formula	symmetry	method	remark	result
Gd4C2NF	R-3m	DFT (r2SCAN)	the magnetic order is undecided	largest local moment 6.94 Bohr magnetons; net magnetization 2.44 T; magnitude of the spin polarization at the Fermi level 100 %; min(E_non-FM) − E_FM 0.0 meV per magnetic atom
NaCrTiO4	P2/m, no. 10	DFT (LDA)	-	largest local moment 2.12 Bohr magnetons; net magnetization 0.00 T; min(E_non-FM) − E_FM -49 meV per magnetic atom